Simulation summary

r2SCAN+rVV10 run on rhombohedral RbNa₃Be₄Cl₁₂ (space group R32) finished: mh (∥ ab) = 42 m_e
r2SCAN+U+rVV10 run on trigonal MnUI₆ (space group P3̄1m) finished: mh (∥ ab) = 7.4 m_e, mh* (∥ c) = 4.3 m_e
DFT (r2SCAN) run on hexagonal InCr₃Se₃ (space group P6₃/m) finished: mh (∥ ab) = 22 m_e, mh* (∥ c) = 2.5 m_e
r2SCAN+U run on monoclinic Rb₆ZnFeO₅ (space group Cm) finished: hole effective mass along a = 24 m_e